First-principles data

Within DFT-PBE, FeSb2(0 1 0) surface (Pnnm, no. 58) (slab thickness = 6.5 Å) is found to have a magnetic moment of 0.5 μB/atom.

Within DFT-PBEsol, a (001) film of Co (thickness ~10 Å, Ir replacing the outermost Co atoms) (remark: doubtful) is found to have a magnetic moment of 1.1 μB/atom.